Task: estimate the HSE06 result for a substitutional fluorine impurity at the carbon site paired with a silicon vacancy defect (F_C–Vac_Si) in 4H-CSi (4H polytype, charge 0, spin 1/2, on the hexagonal site of C and the quasi-cubic site of Si, about C1 symmetry, nucleus: C with 4 Si at 1.87 to 1.90 Å, 2.93 Å from the atom with the most spin).
Answer: A(¹³C) principal value (smallest in magnitude) 12.2 MHz, ¹³C hyperfine principal value A2 (intermediate in magnitude) 12.3 MHz, largest-magnitude principal component of the carbon-13 HFC tensor 21.6 MHz and core-polarization contribution to the ¹³C isotropic hyperfine coupling constant -2.92 MHz